{"formula": "alpha-LiAlO2", "sg": "R-3m", "case": "+2.4% biaxial strain in the (0001) plane", "xc": "DFT-PBE", "ε(0)": 15.1}
{"formula": "ZrPbO₃", "sg": "P4mm", "xc": "DFT-PBE", "remark": "doubtful: it includes the strain energy of another functional's geometry", "E − E(I4/m) [meV per atom]": -22.14}
{"formula": "NbHf₂TaSi₄", "sg": "Pmmm", "xc": "PET-MAD-S 1.6 (machine-learned potential)", "remark": "without LO-TO splitting", "highest Γ-point phonon frequency [cm-1]": 368}
{"formula": "InLiPI", "sg": "R3m", "case": "at 1 GPa", "xc": "HSE06@PBE", "calculated band gap [eV]": 1.17}